Simulation summary

formula, system, functional, remark, result
the reaction CH3CH2CH3* → CH3CHCH3* + H* on Al-terminated Ni2Al3(10-11), -, RPBE//rev-vdW-DF2, not checked against measurements, energy of reaction with all species adsorbed separately -0.14 eV
reaction cyclo[CCCHCHCHCH]* → CCHCHCHCHC* on Mo/Si-terminated tetragonal MoSi2(110), -, r2SCAN+rVV10//rev-vdW-DF2, not checked against measurements, energy of reaction with all species adsorbed separately -0.27 eV
"otherwise clean GaAs(110), strained by +1.5% in its plane", "reaction H* + H* → H2(g) (recombinative desorption) at two bonded surface atoms (Ga-H and As-H), 1.39 nm² cell", ωB97M-V//r2SCAN+rVV10, not checked against measurements, "E_rxn to fully separated products 0.25 eV; E_rxn, adsorbed final state, no desorption 0.14 eV; E_des of the gaseous product 0.11 eV"
fluorinated silicate glass (SiOF) containing 7 at.% F (Si36F8O68 cell), "reaction Si-O + HBr → Si-Br + H-O of one molecule with one Si-O bond, attack at the Si of one SiO4 unit, 1.62 Å bond taken as typical, leaving O shared by 2 Si with a bridging angle of 150°", r2SCAN+rVV10, this method missed its lab check on reaction energies; the glass is a bond-switching model, E(product) − E(empty glass) − E(free molecule) 0.99 eV
the reaction Al(CH3)* + H* → Al* + CH4* on Al-terminated D023-ZrAl3(110), -, optB88-vdW//rev-vdW-DF2, this method puts whole depositions too far uphill, energy of reaction with all species adsorbed separately 0.01 eV
surface reaction CHCCCHCHO(ads) + O(ads) → CHCCCHCO(ads) + OH(ads) on Ir(100), -, r2SCAN+rVV10//rev-vdW-DF2, not checked against measurements, energy of reaction with all species adsorbed separately -0.34 eV
"otherwise clean Si0.5Ge0.5(001)(2×1) of an unrelaxed epilayer lattice-locked to silicon, −2.0% biaxial strain", "reaction PH* → P* + H* (decomposition of an adsorbed fragment; the group's H moves to a surface Si atom that is two bonds from its site) bridging the two atoms of one dimer (Si and Si), in-plane supercell area 2.36 nm²", rev-vdW-DF2//r2SCAN+rVV10, not checked against measurements; one random arrangement of the alloy, reaction energy (negative = exothermic) 0.09 eV
dissociation of cyclo[CH2CH2CHCHCH]* into CpH* and H* on the Rh(100) surface, -, RPBE//rev-vdW-DF2, not checked against measurements, energy of reaction with all species adsorbed separately -0.33 eV
otherwise H-covered Ge(001)-2×1, "reaction Sb(CH3)3(g) → Sb(CH3)2* + CH3* (dissociative adsorption) at the two atoms of one dimer (bare Ge and bare Ge), 2.56 nm² cell", r2SCAN+rVV10, not checked against measurements; one fragment hasn't reached its own site; other bonds change too, reaction energy relative to the separated reactants -1.96 eV
Si32P4O74 model of phosphosilicate glass with one phosphorus atom per eight silicon atoms, "reaction Si-O + CH3OH → Si-OCH3 + H-O of one molecule with one Si-O bond, avg. over 3 typical bond sites", r2SCAN+rVV10, this method missed its lab check on reaction energies; the glass is a bond-switching model, E(product) − E(empty glass) − E(free molecule) 0.57 eV
a-ZnSnO3, "reaction Zn-O + NH3 → Zn-NH2 + H-O of one molecule with one Zn-O bond, one typical site, d(Zn–O) = 2.1 Å, ∠Zn–O–X = 89°, 107° and 148° to this bond, attacked Zn coordination 6 O, leaving O coordination 3 Zn + 1 Sn", r2SCAN on r2SCAN+rVV10 geometries, the same calculation in r2SCAN+rVV10 missed its lab check on reaction energies; a learned potential made the glass; other bonds change too; the search is unsure in glasses with a metal; the energy may include a settling of the glass, E(product) − E(empty glass) − E(free molecule) 1.76 eV
a-InGaZnO4, "reaction Ga-O + CH3OH → Ga-OCH3 + H-O of one molecule with one Ga-O bond, single reaction site chosen for low E_product, 1.84 Å bond, first shell of attacked Ga: 4 O, of leaving O: 2 Ga and 1 Zn, θ at O = 111° and 123° relative to the bond", PBE0-D3(BJ) on r2SCAN+rVV10 geometries, the same calculation in r2SCAN+rVV10 missed its lab check on reaction energies; a learned potential made the glass; other bonds change too; the search is unsure in glasses with a metal, E(product) − E(empty glass) − E(free molecule) 0.10 eV